Simulation summary

GGA-PBEsol gives fluorite-type cobalt disilicide in Fm-3m, cubic (r2SCAN-relaxed structure) a ρ₀λ product (constant mean free path approximation) of 9.23 ×10⁻¹⁶ Ω m². GGA-PBEsol predicts that PdBi in P6_3/mmc, hexagonal (remark: not checked against measurements) has a (ρ₀λ)_a, constant mean free path of 9.27 ×10⁻¹⁶ Ω m², a product of bulk resistivity and electron mean free path for current along c, with constant mean free path of 11.1 ×10⁻¹⁶ Ω m² and a direction-averaged ρ₀λ product (constant mean free path approximation) of 9.81 ×10⁻¹⁶ Ω m². HSE predicts that L12 zirconium trialuminide in Pm-3m, cubic (r2SCAN-relaxed structure) has a ρ₀λ product (constant mean free path approximation) of 9.81 ×10⁻¹⁶ Ω m². r2SCAN + spin-orbit coupling gives NaIrO3 in Cmcm, orthorhombic (at the r2SCAN equilibrium geometry, lattice constants ordered a < c < b) a (ρ₀λ)_a, constant mean free path of 11.2 ×10⁻¹⁶ Ω m², a resistivity–mean free path product for transport along b, constant-λ approximation of 968 ×10⁻¹⁶ Ω m², a product of bulk resistivity and electron mean free path for current along c, with constant mean free path of 22.5 ×10⁻¹⁶ Ω m² and a ρ0λ from the directionally averaged conductivity in the constant-mean-free-path approximation of 22.2 ×10⁻¹⁶ Ω m². r²SCAN predicts that titanium tin carbide MAX phase in P6_3/mmc, hexagonal (r2SCAN-relaxed structure) has a (ρ₀λ)_a, constant mean free path of 10.4 ×10⁻¹⁶ Ω m², a product of bulk resistivity and electron mean free path for current along c, with constant mean free path of 26.9 ×10⁻¹⁶ Ω m² and a ρ0λ from the directionally averaged conductivity in the constant-mean-free-path approximation of 13.1 ×10⁻¹⁶ Ω m². HSE gives B2 AuCd in Pm-3m (r2SCAN structure) (remark: the lattice has imaginary phonons at 295 K in one or more functionals) a ρ₀λ product (constant mean free path approximation) of 9.32 ×10⁻¹⁶ Ω m². r²SCAN predicts that OsAl in Pm-3m (remark: not checked against measurements) has a ρ₀λ product (constant mean free path approximation) of 5.58 ×10⁻¹⁶ Ω m². LAK gives TaPd2 in Immm, orthorhombic (r2SCAN-relaxed structure, a < b < c) a (ρ₀λ)_a, constant mean free path of 7.30 ×10⁻¹⁶ Ω m², a resistivity–mean free path product for transport along b, constant-λ approximation of 8.23 ×10⁻¹⁶ Ω m², a product of bulk resistivity and electron mean free path for current along c, with constant mean free path of 19.2 ×10⁻¹⁶ Ω m² and a ρ0λ from the directionally averaged conductivity in the constant-mean-free-path approximation of 9.65 ×10⁻¹⁶ Ω m².